Simulation summary

AgAu3Al4S2Te6 (space group P1) was studied in PBEsol, where its ρ_calc equals 6.263 g/cc, its mean NN distance equals 2.471 Å, its a-axis lattice constant equals 7.073 Å, its lattice constant b equals 7.202 Å, its c equals 8.827 Å and its mean interatomic distance between silver and its 4 nearest neighbouring atoms equals 2.723 Å. Hf substituting for In (site 2 of 2) in In2Al2BAs5 (space group R3m) (1 in 8) was studied in r²SCAN+rVV10 (remark: doubtful), where its substitution energy equals 0.19 eV. The (010) surface of Mn4GaAl5 (space group C2/m) (7.9 Å film) was studied in WC, where its theoretical Eg equals 0.00 eV. Sn substituting for Al (site 1 of 2) in Sc9Al3O2 (space group P-3m1) (1 in 6) was studied in HSE06 (remark: doubtful: it includes the strain energy of another functional's geometry), where its substitution energy equals -0.44 eV. Within LDA, N_C in Mo5Ge3C (space group P6_3/mcm) (substitution level 1/4) is found to have a N(E) within ~0.4 eV of EF of 0.724 states/eV per atom. Within PBEsol, InAg (space group Pmma) is found to have a volume of 19.7 Å^3/atom. The (11-20) surface plane of ordered InTe0.5Se0.5 (space group R-3m) (8.5-Å-thick slab) was studied in GAM, where its work function φ equals 4.25 eV. Within PBEsol, the (101) surface plane of NbV5W4 (space group P4/mmm) (12.0-Å-thick slab) is found to have a N(E) within ~0.2 eV of EF of 0.953 states/eV per atom. Within LDA, RuRhZnSn (space group F-43m) is found to have a theoretical Eg of 0.00 eV. The (10-11) surface plane of Hf3N2 (space group R-3c) (6.8-Å-thick slab) was studied in PBEsol, where its γ_surf equals 2.58 J m⁻². Within r²SCAN+D3(BJ)-ATM, neutral H_i in Ti3ZnN (space group P6_3/mmc) (30-atom simulation cell, with respect to the elemental phases) is found to have an energy of formation of -0.24 eV. Cd_Ag in Pd5AgSi (space group P4/mmm) (substitution level 1/4) was studied in r²SCAN, where its a-axis lattice constant equals 3.959 Å, its c equals 6.901 Å, its average bond length at the dopant site (12 nearest neighbors) equals 2.841 Å and its relative change in volume per atom equals 0.394 %. Within HSE06, Mg3Cd2HgS6 (space group Cm) is found to have a theoretical maximum gap around the Fermi energy of 2.554 eV and a theoretical occupied-unoccupied gap of 2.554 eV. Within HSEsol, W_Nb (8-fold site) in TaNb6Ru7 (space group P-1) (substitution level 1/12) is found to have a N(E) within ~0.4 eV of EF of 0.310 states/eV per atom. The (110) surface plane of VNi2Zn (space group P4/mmm) (3.6-Å-thick slab) was studied in HSE06, where its theoretical Eg equals 0.00 eV. Sc_Sr in Sr3MoO6 (space group R-3) (substitution level 1/12) was studied in r²SCAN, where its substitution energy equals -0.70 eV. Within LDA, Tl2HgSnTe4 (space group I-42m) is found to have a heat of formation of -0.19 eV atom⁻¹. Within BLYP, PdAu3Cu2In3 (space group P-62m) is found to have a N(E) within ~0.2 eV of EF of 0.343 states/eV per atom. Within r²SCAN, a neutral Zr vacancy (13-fold site) in MgZr2Pt (space group P4mm) (32-atom cell) is found to have a N(E) within ~0.4 eV of EF of 0.601 states/eV per atom. Neutral Sn_Mg (site 1 of 2) in Mg2SnZnO4 (space group Pm) (32-atom simulation cell, with respect to the elemental phases) was studied in PBEsol, where its energy of formation equals 3.51 eV. Within r²SCAN, the (100) surface plane of ordered SrS0.8Se0.2 (space group C2/m) (12.3-Å-thick slab) is found to have a γ_surf of 1.22 J m⁻². Rb2AsOF5 (space group I4mm) was studied in SevenNet-l3i5 (machine-learned potential), where its heat of formation equals -2.38 eV atom⁻¹. The (010) surface plane of PdNiTe (space group Pnma) (5.6-Å-thick slab) was studied in PBEsol, where its N(E) within ~0.2 eV of EF equals 0.720 states/eV per atom. V3Rh5 (space group Amm2) was studied in r²SCAN, where its bulk elastic modulus equals 261 GPa.